aqueous conversion of [Co(C2H4NO2)(OH)(H2O)3] (octahedral, quartet, ligand bound by 1 amine N and 1 carboxyl O) to [Co(C2H4NO2)(OH)(H2O)] (tetrahedral, quartet, ligand bound by 1 amine N and 1 carboxyl O), balanced by liquid water; ligand, in any protonation state: glycinate by ωB97M-V/SMD//B3LYP-D4 with no outer waters (remark: not checked against measurements) → standard Gibbs energy change at 25 °C 2.6 kJ/mol